DFT results

PbEuTe$_{2}$ [R$\bar{3}$m, #166] | SevenNet-0 (machine-learned potential) (remark: without LO-TO splitting) | top zone-centre optical mode: 108 1/cm